Simulation summary

the reaction Sc(CH3NC(CH3)NCH2)(Me-amd)* → Sc(Me-amd)* + CH3NC(CH3)NCH2* on Al/Sc-terminated Al3Sc(111), Me-amd: N,N'-dimethylacetamidinate | rev-vdW-DF2 (remark: this method missed its lab check) | activation energy from the adsorbed reactant 0.91 eV
OSG (SiCOH) with two methyl groups per three Si atoms (modeled as Si27C18O45H54), one Xe atom, most stable location in one simulation box, center-to-nearest-atom distance in undisturbed glass: 3.21 Å, shortest contact: Xe···H 3.30 Å | rev-vdW-DF2 on r²SCAN+rVV10 geometries (remark: not checked against measurements; the glass is a bond-switching model) | ΔE_sol (free gas → dissolved state, negative if exothermic) -0.28 eV
gas-phase dissociative ionization e⁻ + SnMeF3 → SnF3 + CH3⁺ + 2 e⁻ | PBE0-D3(BJ)//ωB97X-D3(BJ) (remark: not checked against measurements) | thermochemical threshold at 0 K 12.95 eV
Pt(MeCp)Me3 adsorbed on bare monoclinic ZrO2(-111), associative (non-dissociative) adsorption at 0.75 nm⁻² | r²SCAN+rVV10 | adsorbate charge state from Bader charge analysis (net charge, electron gain negative) 0.04 e | adsorption-induced change in vacuum level, ΔE_vac -0.79 eV
CCHCHCHCC adsorbed on Si-terminated TiSi(210) (axes b < c < a) | rev-vdW-DF2 (remark: this method missed its lab check) | formation energy referenced to gas-phase CH4 and H2 7.34 eV
a free-standing (001) film of 8 cation layers cut from non-polar orthorhombic (Pbcn) Hf0.5Zr0.5O2, indexed on a 5.0 × 5.7 × 5.2 Å cell, Hf and Zr in alternate planes, bare | r²SCAN+rVV10 (remark: not checked against measurements) | eff. coordination no., cation layer 1 from the surface, avg. of both faces 4.6 | eff. coordination no., cation layer 2 from the surface, avg. of both faces 5.9 | eff. coordination no., cation layer 3 from the surface, avg. of both faces 5.8 | eff. coordination no., cation layer 4 from the surface, avg. of both faces 5.8
gaseous SrBr, name: strontium monobromide | ωB97X-D3(BJ) | r(Sr-Br) 2.696 Å
wurtzite ZnO (P63mc), Al on Zn's site next to Li on Zn's site, charge 0, atom: O with 1 Al at 1.76 Å, 2 Zn at 1.99 Å and 1 Li at 2.10 Å, 1.8 Å from the defect | r²SCAN ΔSCF (remark: such values missed their lab check) | ΔBE(O 1s) vs. defect-free bulk 0.16 eV | initial-state contribution to the O 1s core-level shift relative to the perfect crystal -0.26 eV | screening contribution to the O 1s binding-energy shift with respect to the pristine crystal 0.42 eV
formation of rearranged Hf(SH)⁻ and neutral SH by DEA to gaseous Hf(SH)2 | CCSD(T)//ωB97X-D3(BJ) (remark: not checked against measurements) | thermochemical threshold at 0 K 1.17 eV
MoN (Pnma), Si on N's site | r²SCAN (remark: not checked against measurements; the perfect host can distort, which makes this less sure) | solution energy of Si relative to bulk Si and N2 4.40 eV
a regular Si-O bond near the interface of HfO2/SiO2 on Si(001), 1.7 Å into the amorphous SiO2 from interface 1, the upper (001) face of Si against SiO2, total charge 0, reaction: among the atoms of Si-O + H2, a step that breaks Hf-H and H-H and forms O-H and Si-H | HSE06 + transition-state theory with a kT/h prefactor (remark: one path at one site in one model; a more direct path may be much lower; not checked against measurements) | decadic logarithm of the forward rate constant in 1/s, corrected for zero-point energy, at 125 °C -24.5 | decadic logarithm of the forward rate constant in 1/s, corrected for zero-point energy, at 400 °C -9.0 | log10 kr (s⁻¹, ZPE-corrected, T = 125 °C) 2.2 | log10 kr (s⁻¹, ZPE-corrected, T = 400 °C) 6.8
strontium silver germanide (SrAg2Ge2) (I4/mmm, tetragonal) | GGA-PBEsol (remark: not checked against measurements) | square of the intraband plasma energy along the a axis 24.0 eV² | cc component of the squared intraband plasma frequency, (ħω_p,cc)² 41.6 eV²